Crystal  Case  Method  Remark  Result
Fe_Ga-H complex near the a-SiO2/a-InGaZnO4 interface  2.6 Å into the amorphous InGaZnO4 from interface 1  hybrid DFT (HSE06)  one site in one model; not checked against measurements  passivation reaction energy (negative if exothermic) exchanging atoms with H2 molecules (Fermi level at mid-gap of amorphous InGaZnO4) -2.01 eV
nitrogen dangling bond with three Ga neighbours plus an added H atom, near the interface of a Si3N4 on GaN(1-100) stack  1.1 Å into the GaN from interface 2  hybrid DFT (HSE06)  one site in one model; a lower structure may be missing; not checked against measurements  passivation reaction energy (negative if exothermic) exchanging atoms with H2 molecules (Fermi level at mid-gap of GaN) -2.39 eV
an O dangling bond (backed by two Hf) with added H near the interface of amorphous HfO2 on monolayer MoS2  1.2 Å into the amorphous HfO2 from interface 2  HISS  one site in one model; a lower structure may be missing; not checked against measurements  passivation reaction energy (negative if exothermic) exchanging atoms with H2 molecules (Fermi level at mid-gap of monolayer MoS2) -2.17 eV
a C vacancy with added 2 H near the interface of SiO2 on the polar faces of 4H-SiC  3.8 Å into the 4H-SiC from interface 1, the Si face, (0001), of 4H-SiC against SiO2  DFT (r2SCAN)  one site in one model; not checked against measurements  passivation reaction energy (negative if exothermic) exchanging atoms with H2 molecules (Fermi level at mid-gap of 4H-SiC) -0.43 eV
substitutional N on the Si site with added H near the HfO2/Si(001) interface  2.1 Å into the Si from interface 1, the upper (001) face of Si against HfO2  HISS  one site in one model; includes a wider rearrangement of the stack; not checked against measurements  passivation reaction energy (negative if exothermic) exchanging atoms with H2 molecules (Fermi level at mid-gap of Si) -0.96 eV
oxygen vacancy with an added hydrogen atom near the interface of orthorhombic Hf0.5Zr0.5O2(100) deposited on amorphous SiO2  1.9 Å into the amorphous SiO2 from interface 1  DFT (r2SCAN)  one site in one model; the passivant doesn't stay bonded at the defect; not checked against measurements  passivation reaction energy (negative if exothermic) exchanging atoms with H2 molecules (Fermi level at mid-gap of orthorhombic Hf0.5Zr0.5O2) -0.95 eV